Calculated properties

CoSi (cobalt monosilicide) [P2_13, cubic], free-standing 3.07 nm thick (100) film, slab of 56 atomic layers ending in Co/Si on each side, both truncated 1.32 Å above the next Co/Si plane, 300 K, current flow along the in-plane <100> axis of higher conductance by PBEsol on rescaled r2SCAN geometries (remark: not checked against measurements; functionals differ widely on its moments) => ballistic-limit G/W (chemical potential shift Δμ = -0.2 eV) 10.2 G₀/nm, ballistic-limit G/W (chemical potential shift Δμ = -0.1 eV) 7.74 G₀/nm, ballistic-limit G/W (chemical potential shift Δμ = +0.1 eV) 6.40 G₀/nm, ballistic-limit G/W (chemical potential shift Δμ = +0.2 eV) 8.54 G₀/nm